DFT results

[DFT (PBEsol)] orthorhombic TiHfPb2O6 (Amm2, orthorhombic) (remark: doubtful): electron effective mass = 0.77 mₑ
[AM05] cubic TaZrCaKO6 (F-43m, cubic): electron effective mass = 0.45 mₑ
[DFT (PBE)] hexagonal Sc3InN4 (P-6m2, hexagonal): electron effective mass = 0.24 mₑ
[DFT (PBE)] tetragonal ZnCd6S7 (I-4m2, tetragonal), -3% (110) biaxial strain, out-of-plane dimension fixed: electron effective mass = 0.16 mₑ
[DFT (PBEsol)] NaNbO2S (P4/mmm), at 10 GPa (remark: doubtful): electron effective mass = 0.22 mₑ
[rSCAN] β-silicon nitride: electron effective mass = 0.50 mₑ; vs observed: Si3N4 (amorphous): electron mass 0.5 m_e (film, approximate value)
[DFT (PBEsol)] CdZnW2O8 (P2), +1.5% shear strain between [001] and [010]: electron effective mass = 1.89 mₑ
[DFT-LDA] monoclinic MgSn5O6 (Pm, monoclinic): electron effective mass = 0.43 mₑ
[DFT-LDA] TaNbO5 (Pmn21), -3% biaxial strain in the (001) plane: electron effective mass = 0.43 mₑ
[BLYP] Si2GeO6 (C222), +0.8% biaxial strain in the (001) plane: electron effective mass = 1.61 mₑ
[DFT (PBEsol)] tetragonal InYF6 (P4/mmm, tetragonal), biaxially strained by +0.75% in the (110) plane: electron effective mass = 0.57 mₑ
[rSCAN] monoclinic Al2ScYN4 (Cm, monoclinic): electron effective mass = 0.40 mₑ